At the rev-vdW-DF2 level, SiCl3OC(CH3)(CHC(CH3)(O)) adsorbed on Si-terminated PtSi(011) (axes b < a < c) (remark: a lower, chelated state may have been missed) shows a shortest bond from adsorbate O to surface Si of 1.67 Å, a shortest bond from adsorbate C to surface Si of 1.96 Å, a longest C-C bond length within the adsorbate of 1.52 Å, a longest C-O bond length within the adsorbate of 1.45 Å, a O-Si bond length within the adsorbate of 1.62 Å and a longest Si-Cl bond length within the adsorbate of 2.05 Å.
At the r2SCAN meta-GGA level, an (010)-oriented 180° domain boundary in polar orthorhombic HfO2, space group Pca2_1 (with the tetragonal pattern kept and the polar layers in register) (remark: not checked against measurements) shows a wall energy of 387 mJ/m², a barrier for the whole wall to move one step (with oxygen crossing the cation plane) of 572.1 mJ/m² and a change in polarization across the wall (with oxygen crossing the cation plane) of 138.7 μC/cm².
According to optB88-vdW//rev-vdW-DF2, SiHCl* → SiH* + Cl* on Cu(111) (remark: not checked against measurements) has a reaction energy (each species adsorbed separately) of -0.02 eV.
At the r2SCAN-D4//ωB97X-D3(BJ) level, the gas-phase metathesis Ni(C3H5)(C5H5) + BH3 → NiH(C5H5) + BH2CH2CHCH2 (remark: not checked against measurements) shows a transition-state enthalpy at 298 K (relative to the separated reactants, singlet path, step 1 of 2) of 7.7 kJ/mol.
According to optB88-vdW//r2SCAN+rVV10, the reaction MoOCl4 → MoCl4* + O* at a full inhibitor layer of acetylacetone (enol) (bound by Hacac → C5H7O2* + ½ H2; 3.3 per nm²) on bare molybdenum(110) (surface cell area 1.54 nm²) (remark: not checked against measurements; from a constrained structure, not a true saddle; the adsorbed precursor is ionized, so this holds only at about one per cell; the inhibitors move aside, over an unknown barrier) has an activation barrier (from the adsorbed state) of 1.48 eV.
According to rev-vdW-DF2//r2SCAN+rVV10, the reaction O-H* + Ru(tmm)(CO)3 → O-Ru(CO)3(tmm·H)* (Ru(tmm)(CO)3 = tricarbonyl(trimethylenemethane)ruthenium) at a full inhibitor layer of methanesulfonic acid (bound by MeSO3H + OH* → CH3SO3* + H2O; 0.7 per nm²) on SiOCH, modeled as methylated amorphous SiO2 with 2.8 Si-CH3 and 1.4 OH per nm² (surface cell area 1.45 nm²) (remark: not checked against measurements; one patch of a glass that a learned potential made; the slab may have a lower form) has a transition-state energy (relative to the separated reactants) of 2.01 eV, an activation barrier (from the adsorbed state) of 2.42 eV, a shift of the transition-state energy by the inhibitor (inhibited less uninhibited surface, each at its best site) of 1.54 eV and a reaction energy (from the separated reactants to the adsorbed products) of 1.05 eV.
At the r2SCAN ΔSCF level, Hf replacing Ge in rutile germanium oxide (charge 0, atom: O with 2 Ge at 1.86 to 1.87 Å and 1 Hf at 2.03 Å, 2.0 Å from the defect) (remark: such values missed their lab check) shows a core-level O 1s binding-energy shift (relative to the perfect crystal) of -0.29 eV, an initial-state part of the O 1s shift (relative to the perfect crystal) of -0.36 eV and a final-state (screening) part of the O 1s shift (relative to the perfect crystal) of 0.07 eV.
According to HSE06 hybrid DFT, a regular As-As bond near the interface of Al2O3 on As-terminated In0.5Ga0.5As(001) (1.2 Å into the In0.5Ga0.5As from interface 2, the lower As-terminated (001) face of In0.5Ga0.5As against Al2O3, total charge +1, reaction: among the atoms of As-H-As, a step that breaks As-As and As-H and forms As-As and O-H) (remark: one path at one site in one model; not checked against measurements) has a reaction energy (final less initial state) of 1.08 eV.
At the DFT-LDA level, boron-doped Al0.67Sc0.33N, hexagonal BN-like polymorph with planarity enforced, 16.7% cation-site doping (ε_xx = ε_yy = +1% referred to the wurtzite phase's (0001) plane, one SQS realization, Al24Sc16B8N48) (remark: not checked against measurements) shows an energy relative to the wurtzite film of 163.1 meV per formula unit.
According to GGA-PBEsol, polar orthorhombic HfO2 (space group 29) with cation-site Ca at 3.12% and compensating O vacancies on 1.56% of the O sublattice (biaxially strained (+3%) (001) film, one Hf31CaO63 special quasi-random supercell, monodomain state, direction 1 the long axis and direction 3 the polar axis, with P measured from fluorite) (remark: not checked against measurements) has a piezoelectric constant d33,f of a clamped film (along its normal) of -9.06 pm/V.
At the rev-vdW-DF2 level, an adlayer of dmbd on Ru/Si-terminated CsCl-type RuSi(110) (0.97 nm² cell, dmbd: 2,3-dimethylbutadiene) (remark: not checked against measurements) shows a mean adsorption energy per adsorbate (negative if bound) (1.0 per nm²) of -1.52 eV, a mean adsorption energy per adsorbate (negative if bound) (2.1 per nm²) of -1.10 eV and a mean adsorption energy per adsorbate (negative if bound) (3.1 per nm²) of -0.73 eV.
According to r2SCAN+rVV10, P42/nmc tetragonal ZrO2, Ba on 6.25% of cation sites, compensating O vacancies on 3.12% of O sites (cell and ions relaxed to zero stress, single Zr30Ba2O62 SQS cell) (remark: this method missed its lab check; the tetragonal cell is distorted, and is tetragonal only on average) has an energy relative to the polar Pca21 phase of -10.2 meV per formula unit.
At the HSE06 hybrid DFT level, near-interfacial V_O defect with one S atom added, a-HfO2 on a-In2O3 (a-HfO2 side of interface 1, d = 1.0 Å) (remark: one site in one model; this method missed its lab check) shows an isotropic S-33 hyperfine coupling of the atom with the most spin (charge state +1) of 85.2 MHz.
At the rev-vdW-DF2 level, the band of the symmetric N-H stretch of hydrogen-bonded NH2 bonded to Si (6 modes per cell) on NH2/NH-terminated β-Si3N4(10-10) (4.5 NH2 nm⁻², 4.5 NH nm⁻²) (1.3 nm² surface cell) shows a mean length of the stretching bonds of 1.027 Å.
According to ωB97M-V//PBE0-D3(BJ), the gas-phase reaction Ti(OMe)3(OiPr) → Ti(OH)(OMe)3 + propene (remark: not checked against measurements) has an activation enthalpy at 298 K (one step) of 245.8 kJ/mol, a Gibbs energy of activation at 298 K and 1 bar (one step) of 246 kJ/mol, a Gibbs energy of activation at 500 K and 1 bar (one step) of 246 kJ/mol and a Gibbs energy of activation at 700 K and 1 bar (one step) of 245 kJ/mol.
At the GGA-PBEsol level, magnesium and hafnium co-doped GaN, hexagonal BN-like polymorph with planarity enforced, 4.17% and 4.17% of cation sites respectively (cell and ions relaxed to zero stress, single Ga44Mg2Hf2N48 SQS cell) (remark: not checked against measurements) shows a lattice constant a of 3.336 Å and a lattice constant c of 4.692 Å.
According to r2SCAN+rVV10, initially bare bixbyite In2O3(111), after replacing 1.7 O per nm² by S (1.78 nm² supercell) has a number of broken back bonds in the cell of 0.0.
At the RPBE//rev-vdW-DF2 level, the reaction H2* → 2 H* on Al-terminated RuAl(100) shows an activation barrier from the adsorbed reactant of 0.98 eV and an energy of the transition state relative to the gas-phase reactant of 0.98 eV.
At the HSE06 hybrid DFT level, Cl on N's site in wurtzite AlN (P63mc) (with the pure elements as reservoirs) (remark: not checked against measurements) shows a formation energy with Fermi level in mid gap of 3.66 eV, a most stable charge with Fermi level in mid gap of 2 e and a formation energy with Fermi level at valence band top (charge +2) of -1.94 eV.
At the harmonic transition-state theory on RPBE//rev-vdW-DF2 level, the reaction Ti(HN(CH3)2)N* → TiN* + HN(CH3)2* on N/Ti-terminated TiN(100) shows a log10 of the forward rate constant in s⁻¹ (200 °C) of 0.5, a log10 of the forward rate constant in s⁻¹ (300 °C) of 2.5, a log10 of the forward rate constant in s⁻¹ (400 °C) of 3.9 and a log10 of the backward rate constant in s⁻¹ (300 °C, per site at unit coverages) of 8.7.
According to GGA-PBEsol, the step along [1-11] on the (110) surface of MoSi2 (moly disilicide) (C11b structure, unreconstructed, one layer high, from the vicinal (2 1 -1) surface with terraces 5.9 Å wide, second lowest-energy edge termination in PBEsol at midway chemical potentials, whose least coordinated atom is Si with 5 neighbours, with 1 more Si atom per period than the crystal and its terraces would have) has a lowering of the step energy by relaxation (per period) of 91 meV, a number of missing neighbours per period (within 3.13 Å, beyond the terraces') of 4, a step period of 4.52 Å and a step height of 2.26 Å.
According to DFT-LDA, wurtzite GaN with Y on 8.33% of the cation sites ((0001) film at +2% biaxial strain, one quasi-random Ga44Y4N48 cell, single domain) (remark: not checked against measurements) has an elastic constant C11 of 296 GPa, an elastic constant C12 of 113 GPa, an elastic constant C13 of 101 GPa, an elastic constant C33 of 304 GPa and an elastic constant C44 of 90 GPa.
According to RPBE, AlAs (aluminium arsenide) (F-43m, #216) (tensile axis ∥ [100], all other σ_ij = 0) has a true tensile stress (at 30% tensile strain) of 20.8 GPa, a true tensile stress (at 32.5% tensile strain) of 21.1 GPa, a true tensile stress (at 35% tensile strain) of 20.9 GPa and a true tensile stress (at 37.5% tensile strain) of 19.6 GPa.
At the scalar-relativistic CCSD(T) level, an isolated pair of neutral N and W atoms (lowest electronic state found, relative to the separate atoms) (remark: not checked against measurements; lacks spin-orbit coupling, which matters here) shows an interaction energy (1.4 Å apart) of -2.960 eV and an interaction energy (1.5 Å apart) of -5.122 eV.
According to PBE0-D3(BJ)//ωB97X-D3(BJ), the reaction IrOCl4(g) → IrCl4(g) + O(g) (remark: not checked against measurements) has a bond dissociation energy at 0 K of 2.92 eV.
At the LAK level, O_i in an a-HfO2 stack with Ti3AlC(001) electrodes on both sides (interface 1, 4.0 Å on the electrode side, density per area 7.2×10¹³ cm⁻²) (remark: one site in one model) shows a Bader charge of the O atom of -1.61 e.
At the ωB97M-V//ωB97X-D3(BJ) level, gas-phase silyl group transfer between NbF5 and Si2Cl6 producing Nb(SiCl3)F4 and SiCl3F (remark: not checked against measurements) shows a reaction enthalpy at 298 K of 12.3 kJ/mol, a Gibbs energy of reaction at 100 °C and 1 bar of 6.1 kJ/mol, a Gibbs energy of reaction at 200 °C and 1 bar of 4.1 kJ/mol, a Gibbs energy of reaction at 300 °C and 1 bar of 2.1 kJ/mol and a Gibbs energy of reaction at 400 °C and 1 bar of 0.1 kJ/mol.
According to HSE06 hybrid DFT, Y replacing Si in 4H-carborundum (P6_3mc, #186) (-1 charged defect on a quasi-cubic Si site of the 4H lattice) (remark: from a small supercell, whose images affect the defect strongly) has an on-site force constant of Y (softest direction) of 19.8 eV/Å², an on-site force constant of Y (intermediate direction) of 23.0 eV/Å² and an on-site force constant of Y (stiffest direction) of 23.0 eV/Å².
According to r2SCAN+rVV10, ZnEt2 adsorbed on bare Co(0001) (coverage 0.68 per nm², intact) (remark: at best metastable, as a reacted form is lower in r2SCAN+rVV10) has a net Bader charge on the adsorbate of -0.06 e, a work function change on adsorption of -0.41 eV and a magnitude of the adsorbate's Hirshfeld spin moment of 0.03 μB.
At the r2SCAN meta-GGA level, W replacing Al in rhombohedral aluminum trifluoride (remark: the spin is unsure) shows a local moment on the W atom (charge +2, in its PAW sphere) of 0.87 μB, a local moment on the W atom (charge +1, in its PAW sphere) of 1.76 μB, a local moment on the W atom (charge 0, in its PAW sphere) of 2.67 μB, a local moment on the W atom (charge -1, in its PAW sphere) of 1.79 μB and a local moment on the W atom (charge -2, in its PAW sphere) of 2.52 μB.
At the PBEsol ΔSCF on r2SCAN+rVV10 geometries level, a surface O atom (bonded to 3 La, and to Mo of the adsorbate; 0.7 Å below the adsorbate-free surface's top heavy atom) beside the adsorbed product of the step O-H* + MoO2Cl2 → O-MoO2Cl* + HCl on hydroxylated hexagonal La2O3(0001), with 10.0 OH per nm² (coverage 0.83 per nm²) (remark: its lab check passed, but had no case like this; one of several forms of this termination; the surface is metastable, as it has a lower form; the substrate's O line converged slowly; the product may have lower forms; a little less sure, as it converged slowly) shows a core-level O 1s binding-energy shift (relative to the substrate's own line) of 1.87 eV.
According to harmonic transition-state theory on optB88-vdW//rev-vdW-DF2, N2O* → N2* + O* on Ru(0001) (remark: the same calculation in rev-vdW-DF2 missed its lab check on barriers) has a log10 of the forward rate constant in s⁻¹ (200 °C) of 12.1, a log10 of the forward rate constant in s⁻¹ (300 °C) of 12.2, a log10 of the forward rate constant in s⁻¹ (400 °C) of 12.2, a log10 of the backward rate constant in s⁻¹ (300 °C, per site at unit coverages) of -14.4 and a log10 of the reaction probability per collision from the gas (300 °C) of 0.0.